Computed values

PbCPH6Br3 (Pm)
functional: r2SCAN+rVV10
hole effective mass m_h* at 4° to the [10−1] axis: 0.23 m_e
hole effective mass along the b axis: 0.24 m_e
hole effective mass m_h* at 4° to the [101] axis: 0.27 m_e

C16H17BrO4 (P21)
functional: r2SCAN+rVV10
hole effective mass along the b axis: 15 m_e
m_h* along c: 22 m_e

Pb2Zr3S8 (C2/m)
functional: r2SCAN+rVV10
m_h* (9° from c*): 0.50 m_e
m_h* (9° from a): 0.56 m_e
hole effective mass along the b axis: 1.3 m_e

SrGa4Te7 (Pmn21)
functional: r2SCAN+rVV10
hole effective mass along the b axis: 0.36 m_e
m_h* along c: 2.3 m_e
hole effective mass along a: 2.4 m_e

Rb3Li3As2 (R-3m)
functional: r2SCAN+rVV10
valence-band hole effective mass within the ab plane: 3.7 m_e
m_h* along c: 1.6 m_e

SrSnSe2 (Pmc21)
functional: r2SCAN+rVV10
hole effective mass along the b axis: 0.31 m_e
hole effective mass along a: 0.34 m_e
m_h* along c: 0.40 m_e

Ag2Sc2PuS6 (C2/m)
functional: DFT-r2SCAN
hole effective mass m_h* at 18° to the [101] axis: 0.82 m_e
hole effective mass m_h* at 17° to the [10−1] axis: 1.1 m_e
hole effective mass along the b axis: 2.8 m_e

Cs2CdBr3Cl (Immm)
functional: r2SCAN+rVV10
hole effective mass along the b axis: 0.88 m_e
m_h* along c: 14 m_e
hole effective mass along a: 44 m_e

Rb6Si10O23 (Amm2)
functional: DFT-r2SCAN
hole effective mass along a: 4.3 m_e

Mg3Si9B36C (R3m)
functional: DFT-r2SCAN
valence-band hole effective mass within the ab plane: 1.1 m_e
m_h* along c: 0.75 m_e

Li2PdP2O7 (Imma)
functional: DFT-r2SCAN
hole effective mass along a: 0.44 m_e

Ba2EuO3Br (P4/nmm)
functional: DFT-r2SCAN
valence-band hole effective mass within the ab plane: 2.3 m_e

CoMn2O6 (C2/m)
functional: r2SCAN+U+rVV10
hole effective mass m_h* at 17° to the [101] axis: 2.1 m_e
hole effective mass along the b axis: 4.2 m_e
hole effective mass m_h* at 24° to the [10−1] axis: 7.0 m_e

Li3AgO3 (P42/mnm)
functional: DFT-r2SCAN
valence-band hole effective mass within the ab plane: 1.6 m_e
m_h* along c: 11 m_e

C5H6AgNO3 (P21)
functional: r2SCAN+rVV10
hole effective mass along the b axis: 7.0 m_e
hole effective mass m_h* at 2° to the [101] axis: 11 m_e

PHSF2 (P21/c)
functional: r2SCAN+rVV10
m_h* along c: 4.1 m_e
hole effective mass along the b axis: 10 m_e

BiO2 (Pnna)
functional: DFT-r2SCAN
hole effective mass along a: 3.5 m_e
hole effective mass along the b axis: 9.1 m_e
m_h* along c: 10 m_e

CdAt (P-3m1)
functional: r2SCAN+rVV10
valence-band hole effective mass within the ab plane: 3.2 m_e
m_h* along c: 0.16 m_e

SrNiSi2O6 (C2/c)
functional: r2SCAN+U
effective hole mass along a direction tilted 3° from the c axis: 4.2 m_e
hole effective mass along the b axis: 6.4 m_e
m* of holes at 3° from the normal to (100): 34 m_e

Bi2V3(PO4)6 (P1)
functional: r2SCAN+U
m_h* (12° from c*): 27 m_e
m* of holes at 8° from the normal to (100): 48 m_e

RbTlCuCl4 (P21/m)
functional: r2SCAN+rVV10
hole effective mass along the b axis: 0.96 m_e

YbPO4 (I41/a)
functional: DFT-r2SCAN
valence-band hole effective mass within the ab plane: 4.0 m_e
m_h* along c: 7.3 m_e

CoSc7Br12 (R-3)
functional: r2SCAN+rVV10
valence-band hole effective mass within the ab plane: 4.5 m_e
m_h* along c: 3.9 m_e

Zr2ON2 (C2)
functional: DFT-r2SCAN
m_h* (8° from c*): 1.9 m_e
hole effective mass along the b axis: 3.5 m_e
m_h* (8° from a): 4.1 m_e

K2BaZn2Se4 (C2/m)
functional: r2SCAN+rVV10
hole effective mass along the b axis: 0.36 m_e
effective hole mass along a direction tilted 7° from the c axis: 3.5 m_e
m* of holes at 7° from the normal to (100): 9.4 m_e

Cs2Al(NO3)5 (P3121)
functional: DFT-r2SCAN
m_h* along c: 25 m_e

C10H10CuN4O6 (P21/c)
functional: r2SCAN+rVV10
hole effective mass along a: 11 m_e

PbFe2O(BO3)2 (R32)
functional: r2SCAN+U
valence-band hole effective mass within the ab plane: 4.1 m_e
m_h* along c: 12 m_e

AgPuCl6 (R-3)
functional: r2SCAN+rVV10
valence-band hole effective mass within the ab plane: 2.7 m_e
m_h* along c: 5.5 m_e

CaCr2O(PO4)2 (Pnma)
functional: r2SCAN+U
hole effective mass along the b axis: 3.7 m_e

CuIrS2 (P2/m)
functional: DFT-r2SCAN
m* of holes at 16° from the normal to (100): 1.1 m_e
effective hole mass along a direction tilted 16° from the c axis: 1.4 m_e
hole effective mass along the b axis: 1.9 m_e

K5OI2Br (Immm)
functional: r2SCAN+rVV10
hole effective mass along a: 0.67 m_e